Compound	Space group	Case	Functional	Remark	Result
trigonal Sn2Hf2S5Se3	P3m1, No. 156	tin-site aluminum (next to 3 S and 3 Se), 1 in 6	vdW-DF-C09	doubtful	total magnetic moment per cell 0.133 μB; maximum site-projected spin moment 0.036 μB
B2 InPd	-	palladium-site molybdenum, 1 in 16	PBEsol+DMFT	-	long-time d-shell moment in the paramagnet (maximum over sites) 0.268 μB; highest instantaneous on-site magnetic moment of the d electrons 1.847 μB
trigonal Al2Si2P3Br3	P31m, No. 157	free-standing 2D crystal, 3 layers	GW (G0W0 from r2SCAN)	-	calculated Eg (direct) 3.309 eV
Ti3Au4	I4/mmm	-	DFT (PBEsol)	-	electronic DOS in a window of about ±0.2 eV centered on the Fermi energy 0.649 states/eV per atom; spin polarization P close to the Fermi level 14.31 %; Voigt–Reuss–Hill shear modulus 60.51 GPa; modulus of elasticity (Hill average) 162.1 GPa; C11 197.4 GPa; C12 165.2 GPa
Ti2MnTe6	-	neutral Mn-on-Te antisite (next to 2 Mn and 1 Ti) in a sheet, 27-atom cell, from the pure elements	DFT (PBEsol)	doubtful: a label or description may not fit the structure that was computed	ΔEf 2.69 eV
monoclinic Pt2La3Ge4 (010) surface	C2/m, No. 12	8.7 Å film	DFT (r2SCAN)	-	WF 3.68 eV
VN	I41md	(110) surface, 6.6 Å film	DFT (PBEsol)	-	E_vac − E_VBM 3.25 eV
rhombohedral CuAu3 (11-20) surface	R-3m, No. 166	8.5 Å film	vdW-DF3-opt2	-	electronic DOS in a window of about ±0.2 eV centered on the Fermi energy 0.331 states/eV per atom
monoclinic CuAg9 (110) surface	C2/m, No. 12	11.2 Å film	r2SCAN+D3(BJ)-ATM	doubtful: it includes the strain energy of another functional's geometry	specific surface energy 1.33 J/m2
tetragonal Ti3Zr5N8	P4/mmm, No. 123	nitrogen-site phosphorus (site 2 of 5), 6.25% P	DFT (r2SCAN)	-	electronic DOS in a window of about ±0.4 eV centered on the Fermi energy 0.389 states/eV per atom
orthorhombic Sn4AuSb3	Pmn21, No. 31	tin-site gallium (site 1 of 3), 1 in 16	DFT (PBEsol)	-	electronic DOS in a window of about ±0.4 eV centered on the Fermi energy 0.241 states/eV per atom
trigonal HgCd2SeTe2	P3m1, No. 156	-	DFT (PBEsol)	-	Voigt–Reuss–Hill shear modulus 13.89 GPa; modulus of elasticity (Hill average) 37.71 GPa; C11 66.63 GPa; C12 34.71 GPa; C13 30.48 GPa
trigonal AlBaP2O8	P-3m1, No. 164	-	HISS+SOC	-	volume per atom 13.4 A^3/atom
tetragonal AlZnTi2	P4/mmm, No. 123	-	hybrid DFT (HSE06)	-	electronic DOS in a window of about ±0.4 eV centered on the Fermi energy 0.690 states/eV per atom
Ag2Cr2TiSe6	P-31m	(10-10) surface, 5.4 Å film	PET-OMat-S (machine-learned potential)	-	specific surface energy 0.50 J/m2
orthorhombic Bi2SnAu3	Fmmm, No. 69	-	HISS	-	volume per atom 24.8 A^3/atom
monoclinic RuNaF6	C2, No. 5	-	DFT (PBEsol)	-	maximum site-projected spin moment 2.087 μB
rhombohedral VCr3InTe8	R3m, No. 160	neutral tellurium monovacancy (next to 3 Cr and 1 In), 26-atom cell	PBEsol+DMFT	-	long-time d-shell moment in the paramagnet (maximum over sites) 3.618 μB; highest instantaneous on-site magnetic moment of the d electrons 3.805 μB
BaSbGaS4	P21/m	Cd substituting for Ga, 1 in 4	DFT (LDA)	doubtful: it includes the strain energy of another functional's geometry	energy of substitution 1.93 eV
orthorhombic AlNaP2S6	Fdd2, No. 43	-	B3PW91	-	calculated max. energy gap near EF 4.137 eV; calculated energy gap between occupied and unoccupied states 4.137 eV
trigonal Ni2PdCo3 (11-20) surface	P3m1, No. 156	6.3 Å film	DFT (PBEsol)	-	magnetization M 1.19 Bohr magnetons per atom
SrCaNI	R-3m	(11-20) surface, 7.7 Å film	HISS	-	E_vac − E_VBM 4.17 eV
orthorhombic Sn2Pt2NbSc (100) surface	Pmn21, No. 31	4.4 Å film	PET-OMat-S+D3(BJ) (machine-learned potential)	-	specific surface energy 1.85 J/m2
triclinic IrCs4S2O2	P-1, No. 2	-	DFT (r2SCAN)	-	magnetization M 0.11 Bohr magnetons per atom